Simulation summary

| compound | case | method | remark | coating-induced spin moment change of the ferromagnetic slab [μB per molecule] |
|---|---|---|---|---|
| bare Ni(111) | ordered monolayer of the alkyne C12H5F17 (R-C≡CH → RCC* + ½ H2, R = 1H,1H,2H,2H-perfluorodecyl), 2.4 molecules per nm², 1 per cell | rev-vdW-DF2 | not checked against measurements; uncertain by about 0.2 μB | -1.4 |